Calculated properties

crystal  space group  case  functional  remark  result
cubic niobium  Im-3m  Ag_i diffusion  PBEsol on r2SCAN geometries  not checked against measurements  solution energy at the highest saddle (against bulk Ag) 4.56 eV
hexagonal hafnium  P63/mmc  Si_i diffusion  r2SCAN  not checked against measurements  solution energy at the highest saddle (against bulk Si) 1.81 eV
tetragonal tungsten disilicide  I4/mmm  Fe_i diffusion  r2SCAN  not checked against measurements; may not be converged with the cell's size; a lower path may be missing  solution energy at the highest saddle (against bulk Fe) 6.95 eV
hexagonal zirconium diboride  P6/mmm  Ta_i diffusion  RPBE on r2SCAN geometries  not checked against measurements; may not be converged with the cell's size  solution energy at the highest saddle (against bulk Ta) 14.42 eV
hexagonal hafnium diboride  P6/mmm  Re_i diffusion  RPBE on r2SCAN geometries  not checked against measurements; may not be converged with the cell's size  solution energy at the highest saddle (against bulk Re) 14.28 eV